Calculations on the reaction SiH2Cl2* → SiH2Cl* + Cl* on Si-terminated IrSi(011) (axes b < a < c) precovered with 8.9 Cl per nm² (1.57 nm² cell) with optB88-vdW//rev-vdW-DF2 (remark: the same calculation in rev-vdW-DF2 missed its lab check on clean surfaces' barriers; the layer rearranges into a higher form than its reference, and a lower one may exist; the clean surface's value is doubtful) yield a ΔE_TS relative to the clean surface (gas-phase reference for both) of 1.03 eV.
With HSE06 ΔSCF on r2SCAN+rVV10 geometries, we obtain for a C atom (in C7H9O3Ru; bonded to 2 H and 2 C) of the adsorbed product of the step O-Ru(EtCp)* + O3 → O-Ru(EtCpO3)* (earlier: Ru(EtCp)(dmpd) binds at O-H and loses dmpd as Hdmpd; dmpd = 2,4-dimethylpentadienyl) on α-cristobalite SiO2(101) with 4.9 single silanols per nm² (coverage 0.61 per nm²) (remark: not checked against measurements; the product may have lower forms) a core-level C 1s binding-energy shift (relative to C bonded to 2 H and 2 C in gaseous Ru(EtCp)(dmpd)) of -0.09 eV.
Calculations on the TS geometry for migration of atomic fluorine into Mo(111) (the most weakly bound atom of an adsorbed layer of 5.8 F atoms/nm² (3 per cell), with the others left on the surface, between its most stable site up to 2.15 Å deep and that 2.15 to 4.3 Å deep) with rev-vdW-DF2 yield a magnitude of the largest host-atom displacement from all F in the simulation cell of 0.50 Å and an elastic energy stored in the cell's host lattice by all its fluorine atoms of 2.42 eV.
With r2SCAN, we obtain for a Bi dopant on a Nb site in C1 Nb1 (Fm3̄m, No. 225) (remark: not checked against measurements) a solution energy of Bi relative to bulk Bi and bulk Nb of 7.60 eV.
With r2SCAN+rVV10//rev-vdW-DF2, we obtain for the reaction Si2Cl6* → 2 SiCl3* on Ni/Si-terminated NiSi(010) (axes b < a < c) (remark: not checked against measurements) a reaction energy with each species adsorbed separately of -1.90 eV.
With HSE06 on r2SCAN geometries (VASP), we obtain for N on P's site at the coherent twin boundary on (111) in BP (F-43m) (a rotation twin, charge 0) (remark: not checked against measurements) a segregation energy at the site closest to the fault plane (negative = bound) of 0.092 eV and a ΔE_seg (most favorable site near the fault, negative = segregation favored) of 0.002 eV.
Calculations on the surface reaction Pt(acac)2(ads) + O(ads) → Pt(CH₃C(O)CHC(CH₂)O)(acac)(ads) + OH(ads) on Pt(111) (acac: acetylacetonate) with harmonic transition-state theory on optB88-vdW//rev-vdW-DF2 (remark: the same calculation in rev-vdW-DF2 missed its lab check on barriers; the barrier may be too low, as DFT didn't follow the whole path) yield a log₁₀(k_1/s⁻¹), forward step, per site with θ = 1 for each adsorbed reactant, T = 200 °C of 4.0, a log₁₀(k_1/s⁻¹), forward step, per site with θ = 1 for each adsorbed reactant, T = 300 °C of 5.5, a log₁₀(k_1/s⁻¹), forward step, per site with θ = 1 for each adsorbed reactant, T = 400 °C of 6.5 and a log10(k_rev/s⁻¹) at 300 °C, per site at unit coverages of 4.7.
With harmonic transition-state theory on RPBE//rev-vdW-DF2, we obtain for the reaction SiHBr3* → SiHBr2* + Br* on Si-terminated ZrSi2(021) (axes c < a < b) (remark: the saddle is mainly another motion than the bond's breaking; the reactant is unbound in this method, so this means little) a log10 of the forward rate coefficient in s⁻¹ at 200 °C of 8.8, a log10 of the forward rate coefficient in s⁻¹ at 300 °C of 9.4 and a log10 of the forward rate coefficient in s⁻¹ at 400 °C of 9.8.
Calculations on gaseous TaCl4(O2CH) (name: tetrachloro(formato)tantalum) with binary-encounter-Bethe (BEB) theory on G0W0 levels//ωB97X-D3(BJ) (remark: not checked against measurements) yield a total ionization cross section at an incident electron energy of 12 eV of 0.142 Å², a total ionization cross section at an incident electron energy of 15 eV of 2.50 Å², a total ionization cross section at an incident electron energy of 20 eV of 7.65 Å², a total ionization cross section at an incident electron energy of 30 eV of 14.8 Å², a total ionization cross section at an incident electron energy of 50 eV of 20.8 Å² and a total ionization cross section at an incident electron energy of 70 eV of 22.2 Å².
Calculations on an O atom (neighbours Ga at 1.87 Å (which has 4 O), Zn at 1.90 Å (3 O), Zn at 1.97 Å (4 O), Zn at 2.15 Å (4 O); 2.75 Å from the defect) at an O vacancy (charge +2; the missing O was bonded to 4 Zn; nearest metals Zn at 2.3 Å, Zn at 2.5 Å, Zn at 2.7 Å, Zn at 2.7 Å and Ga at 3.3 Å) in amorphous oxide of Ga and Zn in the atomic ratio 1:1 (1 eV broadening, energy scale calibrated to ZnO's measured peak) with r2SCAN with a full core hole (remark: such values missed their lab check; a learned potential made the glass) yield an onset energy of the oxygen K-edge NEXAFS spectrum at the 0.25 Mb level of 532.46 eV, a centroid energy of the O K-edge absorption spectrum between 528 and 548 eV of 538.86 eV, an O K-edge XAS peak position (1st of 3 peaks) of 534.2 eV, a photon energy of O K-edge absorption peak 2 of 3 of 542.0 eV and an energy of the 3rd of 3 absorption maxima at the oxygen K edge of 544.2 eV.
Calculations on a Ga atom (bonded to 4 O; to 5 O without the defect; 2.28 Å from the defect) at an O vacancy (charge 0; the missing O was bonded to 3 Ga; nearest metals Ga at 1.5 Å, Ga at 1.6 Å, Ga at 2.3 Å, Ga at 3.4 Å and Ga at 3.4 Å) in amorphous Ga-Zn oxide (Ga:Zn = 5:1) with r2SCAN (remark: not checked against measurements; a learned potential made the glass; with the core hole its sign may differ) yield an initial-state contribution to the Ga 1s binding energy shift from the average over Ga atoms in the defect-free film of 0.22 eV and a Ga 1s binding energy shift in the initial-state approximation, relative to the same atom without the defect of 0.26 eV.
Calculations on an added Se atom (bonded to 1 N at 1.93 Å and 2 Si at 2.34 to 2.72 Å; 5.3 Å into the amorphous Si3N4 from the interface) at an N dangling bond (backed by two Si) with Se in place of the N (charge +2; 5.3 Å into the amorphous Si3N4 from the interface) in a stack of SiO₂/Si₃N₄ stack with HSE06 (remark: one small model of the interface) yield a q_Se (IAO, ground state) of 0.18 e.
With optB86b-vdW on r2SCAN geometries, we obtain for Rh on Mo's site in MoC (P-6m2) (remark: not checked against measurements) a solution energy of Rh relative to bulk Rh and bulk Mo of 1.78 eV.
With r2SCAN, we obtain for an In atom (bonded to 5 O; 3.93 Å from the defect) at an O vacancy (charge 0; the missing O was bonded to 1 In and 2 Ga; nearest metals In at 1.4 Å, Ga at 1.8 Å, Ga at 2.3 Å, In at 3.5 Å and In at 3.5 Å) in amorphous mixed oxide of indium, gallium and zinc in the atomic proportions 3:1:1 (remark: such values missed their lab check, which had only other elements; a learned potential made the glass; it may ionize in a larger cell) an indium-115 quadrupolar coupling C_Q of 66 MHz and an electric field gradient asymmetry parameter of 0.59.
With DD-PBE0 on HSE06 geometries, we obtain for the Ge–Fe complex (Ge_Ga–Fe_Ga) in monoclinic Ga₂O₃ (charge +1, spin 5/2, on the Ga site with 4 O at a mean 1.84 Å and the Ga site with 6 O at a mean 2.00 Å, about C1 symmetry, nucleus: Ge with 4 O at 1.75 to 1.77 Å, part of the defect, 3.51 Å from the atom with the most spin) (remark: the sign means little, as η is near 1) an e²qQ/h of ⁷³Ge of 19.4 MHz.
Calculations on the gas-phase protolysis TaH3Cp2 + CH3C(O)OH → TaH2(CH3C(O)O)Cp2 + H2 with r2SCAN-D4//ωB97X-D3(BJ) (remark: the same calculation in ωB97M-V missed its lab check on activation energies; part of the path wasn't followed, so the barrier may be higher) yield an enthalpy of activation at 298 K (singlet pathway, from separated reactants) of 56.1 kJ/mol.
With PBEsol with a finer k-mesh on r2SCAN+rVV10 geometries, we obtain for a shorted FeCAP made of (001)-oriented Pca21 Hf₀.₅Zr₀.₅O₂ and (111)-oriented, titanium-terminated TiN electrodes (8 cation planes thick, ordered alloy, rock-salt TiN strained to fit the film, abrupt single-domain model, polarization counted from cubic fluorite, with Ta in place of the metal of the electrode's first plane at its top interface) (remark: not checked against measurements) an energy difference between the two polarisation directions (upward minus downward) of -0.19 J/m².
Calculations on interstitial Cl in a TiN(001)/a-HfO₂/TiN(001) stack (2.3 Å from the electrode's outer plane at interface 1, 8.6×10¹³ per cm²) with HSE06 (remark: one site in one model; the defect moves or rebonds away from this site; includes a wider rearrangement of the stack; not checked against measurements) yield a formation energy with E_F at the electrode Fermi level, relative to Cl₂ molecules of -0.55 eV.
With r2SCAN, we obtain for S on N's site next to interstitial H in BN (F-43m) (charge 0) a Bader charge on a single B atom at 0.4 Å from the defect centre of 2.08 e, a mean Bader charge per atom for 3 N atoms lying 1.6 Å from the defect center of -2.19 e, a mean Bader charge per atom for 3 B atoms lying 2.5 Å from the defect center of 2.19 e, a mean Bader charge per atom for 3 B atoms lying 2.8 Å from the defect center of 2.12 e, a mean Bader charge per atom for 3 N atoms lying 3.0 Å from the defect center of -2.19 e and a Bader charge on a single N atom at 3.1 Å from the defect centre of -2.19 e.
With collision-limit rate theory on PBE0-D3(BJ)//ωB97X-D3(BJ), we obtain for In(NH₂)₂F + NH₃ → In(NH₂)₃ + HF (gas-phase protonolysis) (remark: the same calculation in ωB97M-V missed its lab check on rates; no saddle was found, and the real rate may be far lower) a decadic logarithm of an upper limit on the reaction rate constant in cm³ per molecule per second at 100 °C in the high-pressure limit of -18.3, a decadic logarithm of an upper limit on the reaction rate constant in cm³ per molecule per second at 200 °C in the high-pressure limit of -16.4, a decadic logarithm of an upper limit on the reaction rate constant in cm³ per molecule per second at 300 °C in the high-pressure limit of -15.1 and a decadic logarithm of an upper limit on the reaction rate constant in cm³ per molecule per second at 400 °C in the high-pressure limit of -14.2.
Calculations on the Mn–Au complex (Mnᵢ–Au_Si) in Si (charge +1, spin 3/2, about C3v symmetry, nucleus: Mn with 9 Si at 2.51 to 2.77 Å and 1 Au at 2.57 Å, part of the defect and with the most spin) with HSE06 (remark: transition-metal guests' couplings missed their lab check; may be spin-contaminated; sensitive to the k-mesh; the orbital term is left out, and may be large) yield a ⁵⁵Mn principal hyperfine coupling constant of smallest magnitude of -78.1 MHz, a ⁵⁵Mn principal HFCC A_ii (intermediate in magnitude) of -78.1 MHz, a ⁵⁵Mn hyperfine matrix eigenvalue with the largest absolute value of -82.1 MHz and a core-polarisation part of the ⁵⁵Mn Fermi contact term of -335 MHz.
With rev-vdW-DF2, we obtain for the band of the antisymmetric N-H stretch of NH2 bonded to two Ir (2 modes per cell) at the reacting site after the step N2H4 → NH2* + NH2* (N2H4 dissociates at its N-N bond) on bare Ir(111) (1.0 nm² cell) (remark: such values missed their lab check in r2SCAN+rVV10; the product may have lower forms) an intensity-weighted band centre (harmonic) of 3403 cm^-1.
With DD-PBE0 on HSE06 geometries, we obtain for the H–F complex (Hᵢ–F_O) in θ-Al₂O₃ (C2/m, No. 12) (charge +1, spin 1/2, on the O site with 3 Al at a mean 1.83 Å, about C1 symmetry, nucleus: H with 1 O at 1.44 Å, part of the defect and with the most spin) (remark: this charge is never the stable one) a ¹H isotropic hyperfine coupling constant of 799 MHz, a ¹H anisotropic hyperfine constant b (A∥ = a + 2b) of 11.7 MHz and a net unpaired spin inside the atomic Voronoi polyhedron of 0.511 electrons.
Calculations on rock salt GaN with P on 2.08% of the anion sites (stress-free, Ga48PN47 cell) with PBEsol (remark: the same calculation in r2SCAN+rVV10 missed its lab check) yield a total energy difference with respect to the wurtzite phase of 876.3 meV per formula unit.
With ωB97X-D3(BJ), we obtain for WBr₃Cl₂ + HCl → WBr₂Cl₃ + HBr (gas-phase protonolysis) a distance between the W and Br atoms of the reacting bond in the first reactant of 2.44 Å, a BO_Mayer(W–Br) of the reacting bond in reactant 1 of 1.11, a Hirshfeld stockholder charge of the first reactant's tungsten atom of 0.44 e, a H–Cl interatomic distance for the bond undergoing reaction in the second reactant of 1.28 Å and a H–Cl Mayer bond order in the second reactant (reacting bond) of 0.99.
With r2SCAN+rVV10, we obtain for the reaction O-H* + Ta(NtBu)(NEt2)3 → O-Ta(NtBu)(NEt2)2* + HNEt2 (first ligand exchange) on monoclinic ZrO₂(1̄11) with a bridging hydroxyl coverage of 4.5 OH/nm² (1.33 nm² cell) a Bader net atomic charge on the reacting H atom, transition state of 0.58 e, a Bader net atomic charge on the reacting Ta atom, transition state of 2.59 e and a Bader net atomic charge on the reacting N atom, transition state of -1.24 e.
Calculations on the reaction CH3CHNCH3* → CH3CNCH3* + H* on Al/Cu-terminated θ-CuAl2(101) with r2SCAN+rVV10//rev-vdW-DF2 (remark: the same calculation in rev-vdW-DF2 missed its lab check) yield an activation energy from the adsorbed reactant of 0.93 eV and an apparent activation energy relative to the gas-phase reactant of -0.58 eV.
With r2SCAN+rVV10//rev-vdW-DF2, we obtain for the reaction (CH3)2NNH2* → N(CH3)2* + NH2* on Ru(0001) precovered with 3.1 Me-amd per nm² (1.59 nm² cell, Me-amd: N,N'-dimethylacetamidinate) (remark: the same calculation in rev-vdW-DF2 missed its lab check on clean surfaces' barriers; the barrier may be too high, as the path starts above the reactants' lowest state; the clean surface's cell may differ in width) a ΔE_TS relative to the clean surface (gas-phase reference for both) of 2.07 eV.
With DD-r2SCAN, we obtain for the vacancy–Sb complex (V_O–Sb_Ge) in rutile GeO₂ (P4₂/mnm, No. 136) (in its lowest form at each charge) (remark: not checked against measurements) a charge-state +1 relaxation volume, Fermi level pinned to the valence band edge of 6.6 Å³, a relaxation volume in charge state +1 with the Fermi level at the conduction band minimum of 15.0 Å³, a formation energy shift per percent of tensile biaxial (001) strain, q = +1, at E_F = E_V of -182 meV/% and a formation energy change per unit tensile strain under [100] uniaxial stress, q = +1, E_F at the valence band maximum of -48 meV/%.
With r2SCAN, we obtain for the O–Ti complex (Oᵢ–Ti_Si) in 4H-SiC (4H polytype, charge +1, Cs symmetry, local vibrational mode: the 2nd highest of 2, mostly of atoms other than the defect's O) (remark: may lie within the host's longitudinal optical band) a vibrational frequency in the harmonic approximation of 970 cm^-1.
Calculations on CH₃CH₂I(ads) → CH₃CHI(ads) + H(ads) on Rh(111) at a F precoverage of 9.9 nm⁻² (1.01 nm² cell) with harmonic transition-state theory on optB88-vdW//rev-vdW-DF2 (remark: the same calculation in rev-vdW-DF2 missed its lab check on clean surfaces' barriers; any barrier to entering the layer is left out) yield a log₁₀ of the reaction probability per gas-surface collision at 300 °C, without blocking by the layer of 0.0.
With HSE06, we obtain for Brᵢ migration in anatase TiO₂ (I4₁/amd, No. 141) (path: the lowest for long-range travel, charge +1) (remark: not checked against measurements) a lowest eigenvalue of the saddle-point elastic dipole tensor relative to the orientation-averaged ground state (positive for lattice expansion) of -8.0 eV, a second-largest eigenvalue of the migration dipole tensor P_sad − ⟨P_gs⟩, ground state averaged over its orientations, positive sign for dilation of 0.9 eV and a largest eigenvalue of ΔP_ij = P_ij(saddle) − ⟨P_ij(ground state)⟩ averaged over orientations (positive for lattice expansion) of 18.8 eV.